Simulation summary

CaLa<sub>2</sub>Au<sub>6</sub> (P6/mmm, hexagonal) by r2SCAN => DOS at the Fermi level 0.69 per eV per atom
TiCoNiGe (F-43m, cubic) by r2SCAN => DOS at the Fermi level 0.43 per eV per atom
Eu<sub>3</sub>Rh (Pnma, orthorhombic) by r2SCAN => DOS at the Fermi level 0.91 per eV per atom
HoSe<sub>2</sub> (P4/nmm, tetragonal) by r2SCAN => DOS at the Fermi level 0.13 per eV per atom
Ni3ZnB (P63/mmc) by r2SCAN => DOS at the Fermi level 0.55 per eV per atom
Ti3ZnO (Cmcm) by r2SCAN => DOS at the Fermi level 0.62 per eV per atom
MgPt<sub>2</sub>Ag (I4/mmm, tetragonal) by r2SCAN => DOS at the Fermi level 0.34 per eV per atom
La<sub>3</sub>IrTe<sub>2</sub> (Fddd, orthorhombic) by r2SCAN+rVV10 => DOS at the Fermi level 0.59 per eV per atom
Y<sub>2</sub>CoPt<sub>3</sub>Si<sub>4</sub> (P-4m2, tetragonal) by r2SCAN => DOS at the Fermi level 0.38 per eV per atom
Y<sub>6</sub>Zn<sub>2</sub>Sb (Immm, orthorhombic) by r2SCAN => DOS at the Fermi level 0.60 per eV per atom
Ca<sub>2</sub>Pt<sub>3</sub>Si (P6<sub>3</sub>/mmc, hexagonal) by r2SCAN => DOS at the Fermi level 0.50 per eV per atom
RbSe6 (C2/c) by r2SCAN+rVV10 => DOS at the Fermi level 0.12 per eV per atom
Sr4Ag3Al (Pmm2) by r2SCAN => DOS at the Fermi level 0.75 per eV per atom
La<sub>3</sub>Cu<sub>8</sub>Zn (P3m1, trigonal) by r2SCAN => DOS at the Fermi level 0.60 per eV per atom
SrRh<sub>2</sub>Al<sub>2</sub> (P4/nmm, tetragonal) by r2SCAN => DOS at the Fermi level 0.42 per eV per atom
La3Sb2S (Fddd) by r2SCAN+rVV10 => DOS at the Fermi level 0.34 per eV per atom
W<sub>2</sub>Cr<sub>3</sub>Mn (R-3m, rhombohedral) by r2SCAN => DOS at the Fermi level 0.82 per eV per atom
CaMgPd<sub>2</sub> (P4/mmm, tetragonal) by r2SCAN => DOS at the Fermi level 0.39 per eV per atom
Cu<sub>6</sub>TiNbS<sub>8</sub> (P-4m2, tetragonal) by r2SCAN => DOS at the Fermi level 0.62 per eV per atom
FeRuRh6 (P4/mmm) by r2SCAN => DOS at the Fermi level 0.98 per eV per atom
LaY<sub>11</sub> (P6/mmm, hexagonal) by r2SCAN => DOS at the Fermi level 1.08 per eV per atom
Sr<sub>2</sub>Pt<sub>4</sub>InSn<sub>3</sub> (P-4m2, tetragonal) by r2SCAN => DOS at the Fermi level 0.50 per eV per atom
TaW<sub>3</sub>B<sub>4</sub> (Pmm2, orthorhombic) by r2SCAN => DOS at the Fermi level 0.31 per eV per atom
copper germanium telluride (Cc, monoclinic) by r2SCAN+rVV10 => DOS at the Fermi level 0.067 per eV per atom